Formula; Symmetry; Case; lab value; Method; Remark; Result
Zr3PtNiZnAl3; P-6; -; -; PBEsol; -; "average DOS within approximately ±0.2 eV of the Fermi level 0.425 states/eV per atom; Voigt–Reuss–Hill shear modulus 71.75 GPa; Hill-averaged Young's modulus 184.4 GPa; C11 224.2 GPa; C12 89.37 GPa; C13 117.1 GPa"
Hf2Ti2Si3; C2/m, #12; -; -; r2SCAN; -; average DOS within approximately ±0.2 eV of the Fermi level 0.565 states/eV per atom
Mn2Au3; I4/mmm, #139; biaxially strained by +1% in the (001) plane; -; rSCAN; -; "average DOS within approximately ±0.2 eV of the Fermi level 0.353 states/eV per atom; electron spin polarization in an energy window around EF -19.61 %; maximum atom-resolved spin moment 4.145 μ_B"
C9H5N; P-1, #2; biaxially strained by +3% in the (010) plane; -; rVV10; doubtful: the cell may not be fully relaxed; me* 1.94 m_e
CO2 (carbon dioxide); Cmce, #64; -; -; r2SCAN+rVV10; -; optical transition energy (median) 9.976 eV
NiSiP2; Ima2, #46; -; -; WC; -; average DOS within approximately ±0.4 eV of the Fermi level 0.476 states/eV per atom
Sn2SSeTe2; P2; -; -; PBEsol; -; "density 5.497 g/cm^3; average nearest-neighbour interatomic distance 2.623 Å"
TaRu; P4/mmm, #123; -1.5% [001] uniaxial strain; -; r2SCAN; -; "average DOS within approximately ±0.2 eV of the Fermi level 0.936 states/eV per atom; mean carrier speed at the Fermi energy 4.960 10⁵ m/s; strain energy 2.919 meV atom⁻¹; σ (uniaxial, tension positive) -3.683 GPa"
Sr6ZnIn; Cmmm, #65; -; -; HSE06; -; theoretical energy band gap 0.00 eV
ordered Ba1.5Ca0.5HfSe4; P-3m1, #164; -; -; r2SCAN; -; hole effective mass (harmonic mean over directions) 0.756 m_e
WPt4; I4/m; +2.4% biaxial strain in the (110) plane; -; r2SCAN; -; theoretical energy band gap 0.00 eV
Sn2PtSe6; C2/m; +2% biaxial strain in the (001) plane, other dimensions held; -; rev-vdW-DF2; -; "strain energy 5.733 meV atom⁻¹; direction-averaged in-plane stress σip (positive for tension) 1.851 GPa"
Sn3P4; P-43m, #215; +1.6% (111) biaxial strain, out-of-plane dimension fixed; -; PET-OMAD-S+D3(BJ) (machine-learned potential); -; "strain energy 4.087 meV atom⁻¹; direction-averaged in-plane stress σip (positive for tension) 1.713 GPa"
CsCl-type strontium selenide; -; -; SrSe (phase not stated): band gap = 3.81 eV (2 K, indirect, X-Γ); GLLB-SC; -; theoretical energy band gap 3.25 eV
TlSbF4; C2, #5; -; -; PBEsol; -; "lowest zone-center optical phonon frequency (negative if imaginary) 42.87 cm⁻¹; ⟨ε∞⟩ 3.052; long-wavelength refractive index n∞ averaged over polarisation directions 1.747"
La2InO2; I4/mmm, #139; biaxially strained by -0.8% in the (001) plane; -; HSEsol; -; volume per atom 23.7 Å^3/atom
SiO2 (silica); P6222, #180; +2.4% [0001] uniaxial strain; unstrained SiO2 (hexagonal, P3121): band gap = 8.9 eV (direct); evGW@r2SCAN; -; theoretical energy band gap 9.68 eV
ZrBr2Cl; Amm2, #38; -; -; N12; -; theoretical minimum direct band gap 0.325 eV
LaTaO4; Pbca; -; -; DD-r2SCANH; -; theoretical minimum direct band gap 4.899 eV
Ba2InSnP; P21/m, #11; -; -; SevenNet-0 (machine-learned potential); without LO-TO splitting; maximum zone-center phonon frequency (no LO-TO splitting) 215 cm⁻¹
KVCl6; F-43m, #216; -; -; SevenNet-0 (machine-learned potential); -; "longitudinal wave speed cL in a polycrystal 2.402 km s⁻¹; transverse sound velocity vt of the polycrystalline aggregate 1.070 km s⁻¹; Debye temperature from elastic constants 114.7 K"
Ag2Te3; Immm; -; -; rev-vdW-DF2; doubtful: it includes the strain energy of another functional's geometry; ΔHf 0.07 eV per atom
tellurobismuthite (bismuth telluride); -; +1.6% [0001] uniaxial strain; unstrained Bi2Te3 (tetradymite, R-3m): electron mass = 0.58 m_e (density-of-states); r2SCAN; -; me* 0.13 m_e
NbGeAs; P4/nmm, #129; -; -; HSE06; -; average DOS within approximately ±0.2 eV of the Fermi level 0.181 states/eV per atom